DFT results

PBEsol run on AgScZr₂ (space group Pmm2, orthorhombic) finished: compression modulus = 91 GPa
PBEsol run on GaAl3P2Sb2 (space group R3m) finished: compression modulus = 64 GPa
PBEsol run on Ru3Ge2 (space group P-3m1) finished: compression modulus = 212 GPa
PBEsol run on TaNiGa (space group F4̄3m, cubic) finished: compression modulus = 184 GPa